CuMnTe<sub>4</sub> (space group P2/m) was studied in r2SCAN+rVV10, where its ΔE<sub>f</sub> equals -0.2 eV atom⁻¹.
Within DFT-r2SCAN, Mg<sub>3</sub>Rh<sub>2</sub>IrSn<sub>3</sub> (space group P-62m) is found to have a ΔE<sub>f</sub> of -0.4 eV atom⁻¹.
ZrAuGe<sub>2</sub> (space group P4/nmm) was studied in DFT-r2SCAN, where its ΔE<sub>f</sub> equals -0.4 eV atom⁻¹.
Within DFT-r2SCAN, NiIr<sub>3</sub> (space group P4/mmm) is found to have a ΔE<sub>f</sub> of 0.0 eV atom⁻¹.
Nb4ZnC2As (space group P-6m2) was studied in DFT-r2SCAN, where its ΔE<sub>f</sub> equals -0.6 eV atom⁻¹.
CuSc<sub>5</sub>Se<sub>8</sub> (space group F-43m) was studied in DFT-r2SCAN, where its ΔE<sub>f</sub> equals -1.7 eV atom⁻¹.
Within r2SCAN+U, Na<sub>2</sub>ThPuF<sub>8</sub> (space group I-4m2) is found to have a ΔE<sub>f</sub> of -3.8 eV atom⁻¹.
RbYFeBr6 (space group C2) was studied in r2SCAN+U+rVV10, where its ΔE<sub>f</sub> equals -1.7 eV atom⁻¹.
SrLaAgIn (space group F-43m) was studied in DFT-r2SCAN, where its ΔE<sub>f</sub> equals -0.4 eV atom⁻¹.
Pd<sub>7</sub>Cu<sub>4</sub>Zn (space group P-3m1) was studied in DFT-r2SCAN, where its ΔE<sub>f</sub> equals -0.2 eV atom⁻¹.
Ca<sub>3</sub>LaIr<sub>8</sub> (space group P3m1) was studied in DFT-r2SCAN, where its ΔE<sub>f</sub> equals -0.6 eV atom⁻¹.
Within r2SCAN+rVV10, C13H19NO4S (space group P21) is found to have a ΔE<sub>f</sub> of -0.3 eV atom⁻¹.